Simulation summary

monoclinic HfO2 [P21/c], N on O's site next to interstitial F, charge -1, spin 1/2, on the O site with 3 Hf at a mean 2.08 Å, about C1 symmetry, nucleus: O with 4 Hf at 2.12 to 2.29 Å, 2.65 Å from the atom with the most spin | r²SCAN on HSE06 geometries (remark: this charge is never the stable one) | ¹⁷O NQCC: -0.84 MHz | Voronoi atomic spin population ρ: 0.023 electrons